Computed values

[DFT (r2SCAN)] Ba2PtSi (barium platinum silicide) in Amm2, no. 38, (010) surface plane, 10.1 Å thick film: surface energy = 0.6 J/m2